With HSE06, we obtain for Ga3P4Sc (No. 121) a calculated VBM–CBM gap of 2.12 eV.
With r2SCAN, we obtain for CuHg (Pm-3m) a net magnetic moment μ of 0.00 μB per atom.
With optB86b-vdW, we obtain for I2SeTe2 (No. 166) a V/N of 33.6 Å^3/atom.
With r2SCAN, we obtain for cadmium selenate (No. 88) an enthalpy of formation of -0.98 eV/atom. As measured, CdSeO4 (phase not stated) has a formation enthalpy of -151.3 kcal/mol (298 K).
With our DFT code (r2SCAN), we obtain for WS2 grown at 1100 °C (anion share 0.65) with Nb at a doping level of 10^19.8 cm⁻³ a log₁₀(p/cm⁻³) of 19.80, an acceptor level measured from the valence-band edge of 0.110 eV, a log₁₀ solid solubility (cm⁻³) of 20.78 and a chemical-potential supersaturation of -0.635 eV.
With VASP (PBEsol), we obtain for GaAs at strain ε = +0.52% (Ge content 2×10¹³ cm⁻³) (remark: the next with an even envelope) an energy difference between the ground state and the next level of 16.5 meV.
Calculations on B12Mg2Nb3Zr2 (No. 166) with r2SCAN yield a calculated VBM–CBM gap of 0.00 eV.
Calculations on Heusler CuRh2Sn (No. 225) with PBEsol yield a net magnetic moment μ of 0.00 μB per atom.
With r2SCAN+rVV10, we obtain for Pb5O4I2 (C2/m) a ρ of 8.24 g/cm^3, a decomposition energy (negative if stable) of 32 meV/atom and a cohesive energy of the solid of 3.84 eV/atom.
With r2SCAN, we obtain for MgNbF6 (P4/m) (remark: the magnetic order is undecided) a site magnetic moment (max.) of 0.49 μ_B, a magnetization of 0.10 T, a magnitude of the spin polarisation P at the Fermi energy of 100 % and an energy by which FM order is favored over the best competing order of 1 meV per magnetic atom.
With r2SCAN+rVV10, we obtain for KAcRh4As4 (C2/m) a ρ of 8.03 g/cm^3, a decomposition energy (negative if stable) of 45 meV/atom, a cohesive energy of the solid of 4.84 eV/atom and a total density of states (TDOS) at EF of 0.46 per eV per atom.
With r2SCAN+rVV10, we obtain for O6ReTa (No. 12) a calculated VBM–CBM gap of 0.93 eV.
With r2SCAN, we obtain for Be2S4Si (No. 82) a calculated VBM–CBM gap of 2.95 eV.
Calculations on Si (top layer: 45 nm, P 5.3×10²⁰ cm⁻³, substrate: In 1×10¹⁸ cm⁻³, anneal: 0.001 s at 1250 °C) with r2SCAN solubility by mass action in a pair-diffusion simulation yield an active surface doping concentration of 32.6 10¹⁹ cm⁻³.
With r2SCAN+rVV10, we obtain for AgAlGeSe4(100) (No. 82) a surface energy σ of 0.73 J/m2.
Calculations on InP at strain ε = +0.58% (Cd content 1×10¹³ cm⁻³) with effective-mass theory with HSE06 parameters and dopant level, in ionisation statistics yield a temperature of free-carrier freeze-out of 46.5 K.
Calculations on a heavily gallium-doped germanium layer (3.2×10²⁰ cm⁻³, starting thickness 30 nm) on phosphorus-doped material (1×10¹⁷ cm⁻³) after a 0.2 s hold at 750 °C with VASP (LDA) yield an active surface doping concentration of 30.1 10¹⁹ cm⁻³.
Calculations on InPt (No. 194) with r2SCAN yield an enthalpy of formation of -0.63 eV/atom.
With r2SCAN, we obtain for HfN2U (No. 166) a site magnetic moment (max.) of 1.63 μ_B, a magnetization of 0.47 T, a magnitude of the spin polarisation P at the Fermi energy of 8 % and an energy by which FM order is favored over the best competing order of 4 meV per magnetic atom.
With HSE06 momentum matrix elements and transition energies, we obtain for the C impurity in Al12Ga24N36 a radiative capture coefficient for electrons of 0.529 10⁻¹³ cm³/s.
With PBE, we obtain for Cu2NaSe2 (No. 139) a V/N of 20.0 Å^3/atom.
With our DFT code (PBE), we obtain for the type-B NiSi2/Si interface with 1/3 ML P in plane 0 and a doping concentration of 3 × 10²⁰ cm⁻³ a ΦBn of 0.222 eV, a work of separation of 2.14 J/m2, a Fermi-level penetration into the slab's own bands of 0.00 eV and a log10 of ρc for the p-type contact of -8.76 Ω cm².
With r2SCAN+rVV10, we obtain for monazite-type BiPO4 (P21/c) a net magnetic moment μ of 0.00 μB per atom.
With r2SCAN, we obtain for AgPdY2(331) (No. 225) a surface energy σ of 1.13 J/m2.